{"compound": "Cs2AgAuO2", "space_group": "Fmmm", "method": "r²SCAN+rVV10", "transverse acoustic velocity vT in polycrystalline form [km/s]": 1.278, "θD from the mean sound velocity [K]": 143.8}
{"compound": "rhombohedral CsGeCl3", "space_group": "R3m", "method": "LDA", "remark": "doubtful", "E_form [eV per atom]": -1.67}